Calculations on BaCr2SnS5 (space group P21/c, no. 14) with r2SCAN meta-GGA yield a magnetization M of 0.00 Bohr magnetons per atom. Calculations on CrO(PO4) (space group P42/mbc) with r2SCAN+U yield a magnetization M of 0.00 Bohr magnetons per atom. With r2SCAN meta-GGA, we obtain for Li2Cr3Si3 (space group P63/mcm, no. 193) a magnetization M of 0.00 Bohr magnetons per atom. With r2SCAN+rVV10, we obtain for Sc3BSe6 (space group P31m, no. 157) a magnetization M of 0.00 Bohr magnetons per atom.